First-principles data

| formula | symmetry | case | theory | result | experiment |
|---|---|---|---|---|---|
| SnCs2Sb2 | C2/c | Si substituting for Sb, 1 out of 12 | r²SCAN+rVV10 | calculated widest band gap in the vicinity of the Fermi level 0.599 eV; calculated occupied-unoccupied gap 0.599 eV | - |
| Al2B4N5As | R3 | Cd substituting for Al (site 2 of 2), 1 out of 8 | DD-PBE0 | calculated widest band gap in the vicinity of the Fermi level 3.174 eV; calculated occupied-unoccupied gap 1.132 eV; net spin magnetisation per cell 1 μB; highest spin moment of any atom 0.130 μB | - |
| rhombohedral indium(II) selenide | - | Si substituting for Se (site 2 of 2), 1 out of 14 | HSE12 | calculated widest band gap in the vicinity of the Fermi level 0.952 eV; calculated occupied-unoccupied gap 0.952 eV | undoped InSe (γ, R3m): band gap = 1.26 eV (single crystal, 300 K, direct) |
| β-Y2Si2O7 | C2/m | Cr substituting for Si, 25% Cr | HSE12 | calculated widest band gap in the vicinity of the Fermi level 4.810 eV; calculated occupied-unoccupied gap 4.810 eV; net spin magnetisation per cell 2 μB; highest spin moment of any atom 1.630 μB | - |